* vanadium(III) oxide chloride, sulfur at the chlorine position (S_{Cl}) in a sheet, 25% S doping: GGA-PBEsol (remark: doubtful) WF 5.25 eV
* (101̄0) In₅Mg surface in P6̄2m, 20.2 Å thick film: GGA-PBE WF 3.88 eV
* (110) B1 hafnium mononitride surface, 4.8 Å thick film: GGA-PBE WF 3.68 eV; vs measured: HfN (Fm-3m): work function = 3.7 eV
* stannic oxide, indium at the tin position (In_{Sn}) in a sheet, 25% In doping: r²SCAN WF 8.44 eV
* (100) TlAuSe₂ surface in I4̄m2, 9.2 Å thick film: LDA WF 4.90 eV
* (112̄0) Co₂PBr surface in P6̄m2, 4.9 Å thick film: GGA-PBEsol WF 4.73 eV
* (100) rutile-type palladium(II) fluoride surface in P4₂/mnm, 9.6 Å thick film: vdW-DF-cx WF 6.70 eV
* Cu2Sb-type MnAlGe in P4/nmm, (100) surface, 3.8 Å film: LDA WF 4.39 eV